Simulation summary

According to HSE06, AlGaO<sub>4</sub>Zn in Imma (remark: doubtful: it includes the strain energy of another functional's geometry) has an enthalpy of mixing ΔH<sub>mix</sub> from the Fd-3m end members ZnGa<sub>2</sub>O<sub>4</sub> and ZnAl<sub>2</sub>O<sub>4</sub> of 7.546 meV atom⁻¹.